wurtzite AlN (P63mc), C on N's site next to C on N's site, charge -1, spin 1/2, about Cs symmetry, nucleus: Al with 3 N at 1.89 to 1.92 Å and 1 C at 1.92 Å, 1.92 Å from the atom with the most spin, mean of 2 alike by DD-PBE0 on HSE06 geometries (remark: the isotropic part lacks core polarization) → isotropic hyperfine parameter a for ²⁷Al 9.69 MHz, ²⁷Al dipolar hyperfine coupling b (A_∥ = a_iso + 2b) 4.70 MHz
hydroxylated m-HfO2(-111) slab with 2.3 singly coordinated and 2.3 bridge-bonded OH groups per nm² of surface, intact adsorbed CF2, coverage = 0.76/nm2 by r2SCAN on r2SCAN+rVV10 geometries (remark: at best metastable, as a reacted form is lower; a bond of the surface opens) → E_vac(with adsorbate) − E_vac(without adsorbate) 0.36 eV
amorphous 1:1:2 indium-gallium-zinc oxide, random atom, no defects introduced by HSE06 ΔSCF on r2SCAN geometries (remark: not checked against measurements; a learned potential made the glass) → average O 1s BE shift for the 3 sites with 1 Ga and 3 Zn nearest neighbors (vs. the O mean in the defect-free film) -0.03 eV, mean O 1s binding energy of the 5 sites bound to 2 In, 1 Ga and 1 Zn minus that of all O atoms in the defect-free film 0.01 eV, average O 1s BE shift for the 6 sites with 2 In and 2 Zn nearest neighbors (vs. the O mean in the defect-free film) -0.09 eV, average O 1s BE shift for the 3 sites with 3 In and 1 Zn nearest neighbors (vs. the O mean in the defect-free film) -0.17 eV, mean O 1s binding energy of the 6 sites bound to 1 In, 1 Ga and 2 Zn minus that of all O atoms in the defect-free film 0.04 eV
amorphous Ga-Zn oxide (Ga:Zn = 1:5), Zn atom (bonded to 4 O; 2.46 Å from the defect) at interstitial H (charge +1; as a hydroxyl; nearest metals Zn at 2.3 Å, Zn at 2.5 Å, Zn at 2.5 Å, Zn at 2.6 Å and Zn at 2.7 Å) by LAK on r2SCAN geometries (remark: such values missed their lab check; a learned potential made the glass) → electric quadrupole interaction constant C_Q(⁶⁷Zn) -26.6 MHz